Computed values

formula  symmetry  system  theory  remark  result
wurtzite GaN  P63mc  Rh on Ga's site, charge -1, spin 3/2, about C3v symmetry, nucleus: Ga with 4 N at 1.90 to 1.96 Å, 3.2 Å from the atom with the most spin, mean of 3 alike  PBEsol on HSE06 geometries  -  ⁶⁹Ga quadrupole coupling constant -10.5 MHz; Voronoi spin population of the atom 0.010 electrons
beta-gallium oxide  C2/m  indium substituting for gallium complexed with lithium substituting for gallium, charge -1, spin 1/2, on the Ga site with 4 O at a mean 1.84 Å and the Ga site with 6 O at a mean 2.00 Å, about C1 symmetry, nucleus: Ga with 4 O at 1.78 to 1.88 Å, 3.23 Å from the atom with the most spin  DD-PBE0 on HSE06 geometries  the sign means little, as η is near 1  ⁶⁹Ga quadrupole coupling constant 23.7 MHz